Computed values

According to HSE06, Ge substituting for Bi (site 2 of 2) in BiTaO4 (P-1) (1 in 4) has a cell parameter a of 5.516 Å, a cell parameter along the b axis of 7.676 Å, a unit-cell edge length c of 7.876 Å, an avg. dopant–NN distance (7 neighbors) of 2.433 Å and a per-atom volume change ΔV/V0 of -0.456 %.
At the TASK level, a substitutional vanadium impurity at the Cd site in rock-salt cadmium sulfide (Fm-3m) (12.5% V-doped) shows a net spin magnetic moment per cell of 3 μB and a largest local spin magnetic moment μ_spin of 2.644 μB.
At the MACE-MPA-0 (machine-learned potential) level, the (110) surface of MgPt4Pd4 (I4/mmm) (11.8 Å thick film) shows a γ_surf of 1.8 J/m2.
At the r²SCAN level, NaAg2PS4 (I-42m) shows a cell parameter a of 6.129 Å and a unit-cell edge length c of 9.565 Å.
According to HSE06, BaMgSiS4 (P2_1/m) has a computed largest gap near EF of 3.550 eV and a computed E_LUMO − E_HOMO of 3.550 eV.
According to r²SCAN, S substituting for O (6-fold site) in CsNaTiO3 (Cmcm) (1 in 18) (remark: doubtful: it relaxed to a cell whose proportions differ from the given one's by over 8%) has a substitution energy of 2.9 eV.
According to r²SCAN, Ta8V (I4/mmm) has a N(E) within ~0.4 eV of EF of 1.388 states/eV per atom.
According to HSE12+SOC, the (010) surface of HfTa2MoC4 (C2/m) (6.3 Å thick film) has a work function of 4.0 eV.
At the r2SCAN+rVV10 level, a substitutional Pb impurity at the Ga site in Ba3Ga2Ge2 (Immm) (1-in-10 replacement) (remark: doubtful: it includes the strain energy of another functional's geometry) shows a substitution energy of 0.3 eV.
According to HSE06, Au7In2Ga2 (C2/m) has an atomic volume of 20 A^3/atom.
At the r²SCAN level, SrAu2AgAl2 (P-3m1) shows an atomic volume of 21 A^3/atom.
According to LDA, a substitutional Sb impurity at the Ge site (next to 2 Ni and 1 Pt) in Zr2PtNiGe4 (Pm) (1-in-16 replacement) (remark: doubtful: it includes the strain energy of another functional's geometry) has a substitution energy of 0.5 eV.